DFT results

We ran r²SCAN+D3(BJ)-ATM on AlLiNaKH$_{6}$ (#216) and found that its calculated band gap is 3.24 eV.
We ran r²SCAN-L on AgCdCl$_{3}$ (#162) and found that its calculated band gap is 2.59 eV.
When Hf$_{2}$YN$_{3}$ (#139) is calculated with DFT-PBEsol, the calculated band gap is 0.00 eV.
When MgAs2O6 (P-31m) is calculated with HSE12s, the calculated band gap is 5.65 eV.
When AuRb$_{2}$I (#160) is calculated with sX-LDA, the calculated band gap is 2.61 eV.
We ran SCAN+rVV10 on Cu2ZnIn2Se5 (Cm) and found that its calculated band gap is 0.00 eV.
When Mg3CdS4 (R-3m) (on the lattice of Mg3ZnS4) is calculated with hybrid DFT (HSE06), the calculated band gap is 2.97 eV.
When magnesium sulfate (#82) (+1% strain along the [001] axis, no transverse cell relaxation) is calculated with B1WC, the calculated band gap is 7.40 eV.